First-principles data

| Compound | Space group | Case | Theory | Remark | Result |
|---|---|---|---|---|---|
| SiO₂ (amorphous, 4.1 surface OH per nm²) | - | Ru atom (bonded to 2 O of the surface) of the adsorbed product of the step O-H* + O-Ru(C5H5)* → (O)2Ru* + CpH (earlier: RuCp2 binds at O-H and loses Cp as CpH), coverage = 0.69/nm2 | r2SCAN on r2SCAN+rVV10 geometries | one small patch, and a learned potential made the glass; the surface is metastable, as it has a lower form; the product may have lower forms | initial-state Bader charge of Ru (no core hole) 1.13 e; ground-state spin moment localized on Ru 3.23 μB |
| rhodium monosilicide (RhSi) | Pnma | one excess Ru atom, having replaced one Rh by kick-out, that Rh pushed off its site | r2SCAN | - | Bader charge on Ru -0.64 e; magnetic moment on the Ru atom 0 μB; trace of the relaxation volume tensor 19.8 Å³; nearest Ru–Si separation 2.38 angstrom; nearest Ru–Rh separation 2.61 angstrom |
| Ta₄N₃ | I4/mmm | substitutional Ru impurity at the Ta site, vacancy-ordered rock-salt structure, lowest-energy inequivalent site | r2SCAN | - | Bader charge on Ru 0.23 e; magnetic moment on the Ru atom 0 μB; trace of the relaxation volume tensor -2.4 Å³; nearest Ru–N separation 2.11 angstrom |
| Ru(0001) slab with an ordered (2×2) overlayer of O adatoms in threefold hcp positions (¼ monolayer) | - | surface Ru atom (bonded to O and 9 Ru, and to Zn of the adsorbate; 1.2 Å below the adsorbate-free surface's top heavy atom) beside intact adsorbed ZnMe2, coverage = 0.99/nm2 | r2SCAN on r2SCAN+rVV10 geometries | at best metastable, as a reacted form is lower | initial-state Bader charge of Ru (no core hole) 0.17 e; Bader charge on Ru in the core-hole state, including the charge of the hole -0.14 e |
| ruthenium interstitial in amorphous TeO₂ | - | total cell charge +2, mean over cells of the lowest-energy site | r2SCAN | a learned potential made the glass | Bader charge of Ru 1.54 e; total magnetisation 2 μB |
| bare RuAl(110) | - | surface Ru atom (bonded to 6 Al and 4 Ru, and to C of the adsorbate; 0.1 Å above the adsorbate-free surface's top heavy atom) beside intact adsorbed NiCp2, coverage 1.00 per nm² | r2SCAN on r2SCAN+rVV10 geometries | partly dissociated, with a bond stretched by over 18% | initial-state Bader charge of Ru (no core hole) -1.42 e; Bader charge on Ru in the core-hole state, including the charge of the hole -1.32 e |
| hafnium(IV) carbide (HfC) | Fm-3m | substitutional Ru impurity at the C site | r2SCAN | - | Bader charge on Ru -1.43 e; magnetic moment on the Ru atom 0 μB; trace of the relaxation volume tensor 15.1 Å³; nearest Ru–Hf separation 2.37 angstrom; nearest Ru–C separation 2.87 angstrom |
| ruthenium interstitial in amorphous La₂Hf₂O₇ | - | charge state +1, averaged over cells | r2SCAN | a learned potential made the glass | Bader charge of ruthenium (Ru) at the saddle point of the diffusion hop 0.64 e; M_tot (migration transition state) 1 μB; distance from Ru to its nearest atom at the transition state of migration 2.00 angstrom; strain energy of the amorphous host at the migration saddle point 1.94 eV |